First-principles data

1. Rb3ReO5 in P-1: r2SCAN0 enthalpy of formation -1.8 eV/atom
2. Sr₃LaAgMn₂O₉ in P321, double counting: following, kelvin: 600: r2SCAN+DMFT at 600 K, paramagnetic gap in the paramagnetic DMFT spectral function 2.2 eV, largest long-lived local moment along one axis in paramagnetic DMFT 2.91 μB, largest single-axis instantaneous local moment from dynamical mean-field theory 3.11 μB